1. Y3AsS (No. 11): DFT-r2SCAN average distance from the Y site to its first coordination shell 2.820 Å